Computed values

Crystal & System & Method & Remark & Result \\
\hline
W(110), with half a layer of O in threefold hollows (2×1) & reaction BuSH → SBu* + H* (by S-H scission, with the H going to the surface's O; BuSH = butanethiol), 1.13 nm² cell, gas at 10 Pa & transition-state theory on optB88-vdW//r2SCAN+rVV10 & r2SCAN+rVV10 missed its lab check on sticking probabilities; the product can fall back, so it assumes a further step that takes 1 s; with estimated vibrations & log10 of the net rate per site in s⁻¹, ignoring competing reactions (150 °C) 1.3; log10 of the net rate per site in s⁻¹, ignoring competing reactions (250 °C) -0.6; log10 of the net rate per site in s⁻¹, ignoring competing reactions (350 °C) -2.7; log10 of the net rate per site in s⁻¹, ignoring competing reactions (450 °C) -4.2 \\
amorphous SiO$_{2}$ surface with 4.1 OH groups per nm² after Ru(tmm)(CO)$_{3}$ reacts with O-H* to form O-Ru(CO)$_{3}$(tmm·H)* & reaction Ru(CO)3(tmm·H)* + H2 → RuH(CO)3* + tmm·H2, at a gas pressure of 10 Pa, in a 1.45 nm² simulation cell & transition-state theory on optB88-vdW//r2SCAN+rVV10 & not checked against measurements; one patch of a glass that a learned potential made; the slab has a lower form & log10 of the net rate per site in s⁻¹, ignoring competing reactions (150 °C) -10.5; log10 of the net rate per site in s⁻¹, ignoring competing reactions (250 °C) -7.8; log10 of the net rate per site in s⁻¹, ignoring competing reactions (350 °C) -6.0; log10 of the net rate per site in s⁻¹, ignoring competing reactions (450 °C) -4.7 \\
amorphous Al$_{2}$O$_{3}$ with 7.2 OH/nm² & reaction O-H* + GaMe3 → O-GaMe2* + CH4 (GaMe3 = trimethylgallium) at a full inhibitor layer of aniline (bound by aniline + OH* → C6H6N* + H2O; 4.5 per nm²), at a gas pressure of 10 Pa, in a 1.11 nm² simulation cell & transition-state theory on optB88-vdW//r2SCAN+rVV10 & not checked against measurements; one patch of a glass that a learned potential made; the slab has a lower form; with estimated vibrations & log10 of the net rate per site in s⁻¹, ignoring competing reactions (150 °C) -15.5; log10 of the net rate per site in s⁻¹, ignoring competing reactions (250 °C) -13.2; log10 of the net rate per site in s⁻¹, ignoring competing reactions (350 °C) -11.7 \\
Ru(0001) (clean surface) & reaction Hf(OtBu)4 → C16H35HfO4* + H* (by C-H scission; Hf(OtBu)4 = tetrakis(tert-butoxo)hafnium) at a full inhibitor layer of 3-hexyne (bound by hexyne → C6H9* + ½ H2; 3.2 per nm²), less one molecule per cell,, at a gas pressure of 10 Pa, in a 1.57 nm² simulation cell & transition-state theory on optB88-vdW//r2SCAN+rVV10 & not checked against measurements; assumes that the H is carried off; with estimated vibrations & log10 of the net rate per site in s⁻¹, ignoring competing reactions (150 °C) -10.4; log10 of the net rate per site in s⁻¹, ignoring competing reactions (250 °C) -9.5; log10 of the net rate per site in s⁻¹, ignoring competing reactions (350 °C) -8.8 \\